Calculations on TiP2 (C2/m, no. 12) with r2SCAN yield an E_f of -0.70 eV atom⁻¹.
Calculations on ordered Cs0.75Na0.25MgTeCl (P-43m, no. 215) with r2SCAN+rVV10 yield a magnetic moment of 0.00 Bohr magnetons per atom.
Calculations on La3SnO6 (R-3, no. 148) with HSE06 yield a calculated bandgap energy of 3.31 eV.
With HSE06, we obtain for ordered Mg0.2Zn0.8Te (P3m1, no. 156) a calculated minimum direct band gap of 2.29 eV and a calculated band gap with SOC of 1.98 eV.
With r2SCAN+rVV10, we obtain for SrPbTe2 (P4/mmm, no. 123) an E_f of -1.26 eV atom⁻¹.
Calculations on Y11AgNb3ReO28 (P1, no. 1) with HSE06 yield a magnetic moment of 0.00 Bohr magnetons per atom.
With r2SCAN, we obtain for the (2 1 1) AgPSe surface (Pnma, no. 62) a work function of 5.28 eV.
With HSE06, we obtain for kyawthuite (BiSbO4) a magnetic moment of 0.00 Bohr magnetons per atom.
Calculations on the (10-11) Ca2PtSi3 surface (P6/mmm, no. 191) with r2SCAN yield a work function of 3.12 eV.
With r2SCAN, we obtain for Nb2VO3 (P4/mmm) a shear elastic modulus of 142 GPa and an E-modulus of 354 GPa.
Calculations on Cu(HSO4)2 (P21/c) with PBEsol yield a V/N of 11.2 Å³ per atom.
Calculations on CaB2O4 (P21) with HSE06 yield a calculated bandgap energy of 8.33 eV.